Calculated properties

Formula & Space group & Case & Method & Average displacement of first-nearest-neighbor atoms away from the defect site [Å] & Largest host-atom relaxation distance [Å] \\
\hline
Fe5Co3 & P4/mmm & neutral Fe-on-Co antisite (site 2 of 2), 32-atom cell & r2SCAN & 0.009 & 0.010 \\
Mg2NiAg & Fm-3m & neutral Ag vacancy, 32-atom cell & r2SCAN & -0.111 & 0.111 \\
BiNbO4 & I41/a & neutral O vacancy, 24-atom cell & r2SCAN & -0.090 & 0.449 \\
AgNbHf$_2$ & P4/mmm, #123 & neutral antisite hafnium on the niobium sublattice (Hf$_{\mathrm{Nb}}$), 32-atom cell & r2SCAN & 0.070 & 0.073 \\